Computed values

compound  case  functional  Be–N bond length at the defect (64-site supercell, single k-point) [Å]  total spin moment m_spin [Bohr magnetons]
zinc blende InP  substitutional nitrogen impurity at the phosphorus site neighboring a substitutional beryllium impurity at the indium site, charge +2, Cs symmetry  DFT-r2SCAN  1.543  1